InV2 [Cmcm] / r2SCAN meta-GGA / ρ_calc: 7.592 g cm⁻³ / average nearest-neighbor distance ⟨d_NN⟩: 2.620 Å / cell length a: 4.442 Å / unit cell dimension b: 12.72 Å / c-axis lattice parameter: 3.356 Å / mean bond length between the In site and its 14 nearest neighbours: 2.946 Å